First-principles data

Calculations on the (010) surface of ordered Cs0.4Li0.6At (No. 12) (9.6 Å thin film) with HSE06 yield a calculated band-gap energy of 3.89 eV. With r²SCAN, we obtain for the (100) surface of TaPt4 (I4/m) (12.5 Å film) an average nearest-neighbor distance of 2.705 angstrom, a z_max − z_min of the slab's atomic positions of 11.63 angstrom and a minimum atomic pair distance r_min of 2.635 angstrom. Calculations on nitrogen substituting for carbon (next to 1 Hf, 2 Nb and 3 Ta) in ordered HfTa1.5Nb1.5C4 (No. 12) (with 12.5% nitrogen) with r²SCAN yield a density of electronic states g(E) within roughly 0.4 eV on either side of the Fermi level of 0.280 states/eV per atom. With WC, we obtain for Zn substituting for Al (next to 8 Al and 3 Mn) in Mn5Al8 (R3m) (1 in 16) a density of electronic states g(E) within roughly 0.4 eV on either side of the Fermi level of 0.662 states/eV per atom, a near-EF spin polarization of -14.80 %, a total magnetic moment per cell of 3.789 μ_B and a largest on-site spin moment of 1.579 μ_B. With PBEsol+DMFT, we obtain for ZrNbNiP (P21/m) a highest long-lived on-site d-electron moment in the paramagnetic (PM) phase of 0.137 μ_B, an instantaneous d-shell moment (maximum over sites) of 1.743 μ_B and a quasiparticle mass renormalization of 1.142. With GAM, we obtain for the (110) surface of Hf5C4N (C2/m) (12.3 Å film) a density of electronic states g(E) within roughly 0.2 eV on either side of the Fermi level of 0.261 states/eV per atom. Calculations on the (11-20) surface of ZnHg2STe2 (No. 156) (8.7 Å thin film) with HSE06 yield a calculated minimum direct band gap of 1.702 eV. Calculations on Zn5Pd4Zr (No. 123) with PBEsol yield a density of electronic states g(E) within roughly 0.4 eV on either side of the Fermi level of 0.430 states/eV per atom. With GAM, we obtain for the (10-10) surface of Zn2Cu7 (No. 189) (6.0 Å thin film) (remark: doubtful: it includes the strain energy of another functional's geometry) a γ_surf of 1.17 J m⁻². Calculations on sulfur substituting for chlorine (site 3 of 3) in a sheet of VNICl3 (with 5.56% sulfur) with optPBE-vdW yield a calculated highest occupied to lowest unoccupied eigenvalue gap of 0.432 eV. With SOGGA, we obtain for a neutral Mg vacancy (site 3 of 3) in Mg5In4Ga (P4/mmm) (40-atom cell) a density of electronic states g(E) within roughly 0.4 eV on either side of the Fermi level of 0.392 states/eV per atom. Calculations on the (0001) surface of CoRu2 (No. 164) (12.6 Å thin film) with optB88-vdW (remark: doubtful: it includes the strain energy of another functional's geometry) yield a γ_surf of 2.64 J m⁻².